Computed values

Ti2Zr2N3 (space group C2/m) was studied in HSE, where its DOS within ~0.2 eV of EF equals 0.282 states/eV per atom.